Simulation summary

Formula  System  Theory  V/N [Å3/atom]
gamma titanium aluminide  +0.5% [001] uniaxial strain  EAM (force field)  17